InGaNAs (P3m1) | optB88-vdW (remark: doubtful) | C44 23.22 GPa | Poisson's ratio (Voigt–Reuss–Hill average) 0.327 | longitudinal sound velocity vl (polycrystalline) 4.219 km s⁻¹ | shear sound speed (polycrystalline) 2.141 km s⁻¹ | ΘD (elastic) 262.9 K
ZrSSe (R3m), on the lattice of SnSSe | PET-OMat-S (machine-learned potential) | C44 19.72 GPa
HfTaNbN3 (I4mm) | SevenNet-l3i5 (machine-learned potential) (remark: doubtful: it relaxed to a cell whose proportions differ from the given one's by over 8%) | C44 76.13 GPa | Poisson's ratio (Voigt–Reuss–Hill average) 0.289 | longitudinal sound velocity vl (polycrystalline) 5.354 km s⁻¹ | shear sound speed (polycrystalline) 2.917 km s⁻¹ | ΘD (elastic) 427.9 K
ScY2Al2N5 (R3m) | SevenNet-l3i5 (machine-learned potential) | C44 22.36 GPa | Poisson's ratio (Voigt–Reuss–Hill average) 0.365 | longitudinal sound velocity vl (polycrystalline) 7.034 km s⁻¹ | shear sound speed (polycrystalline) 3.246 km s⁻¹ | ΘD (elastic) 447.1 K